Simulation summary

* Ca₄GePt₄Si₃ (R3, No. 146): PBEsol formation energy -0.95 eV per atom
* Ba₃InLa₃O₉ (R3, No. 146): WC (remark: doubtful: it includes the strain energy of another functional's geometry) formation energy -2.98 eV per atom
* CSbTi₆ (R3̄, No. 148): SCAN+rVV10 (remark: doubtful: it includes the strain energy of another functional's geometry) formation energy -0.48 eV per atom
* AlRuNi2C (P4/mmm): MACE-MPA-0 (machine-learned potential) formation energy -0.17 eV per atom
* plutonium disilicide (P6/mmm, No. 191): r2SCAN (remark: not the ground state; doubtful: the cell isn't fully relaxed) formation energy -0.57 eV per atom
* Al₃CoTi₄ (Cm, No. 8): SOGGA11 (remark: doubtful: it includes the strain energy of another functional's geometry) formation energy -0.23 eV per atom
* Al₄In₂P₃Sb₃ (P3m1, No. 156): LDA (remark: doubtful: it includes the strain energy of another functional's geometry) formation energy -0.23 eV per atom
* O₆P₂W (C2/m, No. 12): r2SCAN formation energy -1.54 eV per atom